Formula, Space group, System, Method, Cleavage energy Ecl [J/m2]
Sn3GeS4Se4, Pm, "2D sheet, 2-layer slab", PET-OMat-S+D3(BJ) (machine-learned potential), 0.3
ordered In0.5Ga0.5Se, Imm2, "2D sheet, 1 ML", r²SCAN+D3(BJ), 0.3
TaSn2SSe5, Cm, "sheet, 1 layer", r²SCAN+D3(BJ), 0.3
HfS2, R-3m, "2D sheet, 1 ML", r²SCAN+rVV10, 0.3